First-principles data

We ran r²SCAN on an In atom (neighbours O at 2.17, 2.17, 2.19, 2.24, 2.28 and 2.31 Å; nearest metal Ga at 3.14 Å; 3.12 Å from the defect) at interstitial H (charge +1; as a hydroxyl; nearest metals Ga at 2.3 Å, In at 2.5 Å, In at 2.8 Å, In at 3.1 Å and Zn at 3.2 Å) in melt-quenched amorphous InGaZnO₄ (quench rate 3 K/ps) (remark: such values missed their lab check, which had only other elements; a learned potential made the glass) and found that its indium-115 quadrupolar coupling C_Q is 147 MHz and its quadrupolar asymmetry parameter η_Q is 0.81.

We ran r²SCAN on an In atom (bonded to 6 O at 2.14 to 2.24 Å) in amorphous indium gallium zinc oxide with an atomic ratio of In:Ga:Zn = 2:1:1 (quenched structure 2, no defects) (remark: such values missed their lab check, which had only other elements; a learned potential made the glass) and found that its indium-115 quadrupolar coupling C_Q is 116 MHz and its quadrupolar asymmetry parameter η_Q is 0.76.

We ran r²SCAN on an In atom (bonded to 5 O at 2.05 to 2.32 Å) in amorphous indium gallium zinc oxide with an atomic ratio of In:Ga:Zn = 3:1:2 (quenched structure 1, no defects) (remark: such values missed their lab check, which had only other elements; a learned potential made the glass) and found that its indium-115 quadrupolar coupling C_Q is -429 MHz and its quadrupolar asymmetry parameter η_Q is 0.34.

We ran HSE06 on r2SCAN geometries on an In atom (bonded to 5 O; 3.35 Å from the defect) at an O vacancy holding one H (charge -1; as H on metal; the missing O was bonded to 2 In and 1 Ga; nearest metals In at 1.8 Å, In at 2.2 Å, Ga at 2.9 Å, Ga at 3.2 Å and Ga at 3.2 Å) in indium gallium oxide (amorphous, 2 In per 1 Ga) (remark: such values missed their lab check, which had only other elements; a learned potential made the glass; it may ionize in a larger cell; metals trap two of the electrons, and in HSE06 such forms are almost never as stable as charge +1) and found that its indium-115 quadrupolar coupling C_Q is 339 MHz.